Simulation summary

Formula	Symmetry	Method	Result
Cr2FeAl	Immm	r2SCAN meta-GGA	E_f 0.00 eV/atom
CrGa2Sb2	Ibam	r2SCAN meta-GGA	magnitude of the spin contribution to the chromium magnetic moment in the presence of SOC 2.38 μB